| compound | case | theory | remark | result |
|---|---|---|---|---|
| O vacancy with added NH near the interface of orthorhombic HfO2(100) on amorphous SiO2 | 0.3 Å into the orthorhombic HfO2 from interface 1 | HSE06 | one site in one model; not checked against measurements | passivation reaction energy (negative if exothermic) exchanging atoms with N2 molecules and H2 molecules (Fermi level at mid-gap of orthorhombic HfO2) -1.26 eV; passivation reaction energy (negative if exothermic) from NH3, releasing H2 (Fermi level at mid-gap of orthorhombic HfO2) -0.15 eV |
| O vacancy with extra NH, near the a-HfO2/a-In2O3 interface | 1.0 Å into the amorphous HfO2 from interface 1 | HISS | one site in one model; a lower structure may be missing; the passivant doesn't stay bonded at the defect; the defect moves or rebonds away from this site; a nearby site is lower; a lower state of another sort isn't counted; includes a wider rearrangement of the stack; its depth differs with its charge; not checked against measurements | ΔE of passivation exchanging atoms with molecular N2 and H2 (negative means exothermic), EF = midgap of amorphous In2O3 -1.42 eV; passivation reaction energy ΔE (reactant NH3, product H2, negative if exothermic), EF at amorphous In2O3 midgap -0.19 eV |